| crystal | symmetry | functional | isotropic shear modulus μ (Hill approximation) [GPa] | VRH Young's modulus [GPa] | elastic stiffness coefficient c11 [GPa] | elastic stiffness coefficient c12 [GPa] | elastic stiffness coefficient c13 [GPa] | elastic stiffness coefficient c33 [GPa] |
|---|---|---|---|---|---|---|---|---|
| tetragonal Al3CuTi | I4mm, tetragonal | DFT (PBEsol) | 44.05 | 117.0 | 181.1 | 58.35 | 103.7 | 125.8 |
| Ti2WC2Si | P63mc | PET-OMAD-S (machine-learned potential) | 120.1 | 301.1 | 322.3 | 108.1 | 163.7 | 328.5 |